Computed values

Q: What does r2SCAN+rVV10 give for Ba2TiSiO6 (space group Cm, #8)?
A: The mass per unit volume is 4.44 g/cm^3 and the crystal binding energy relative to isolated atoms is 6.42 eV/atom.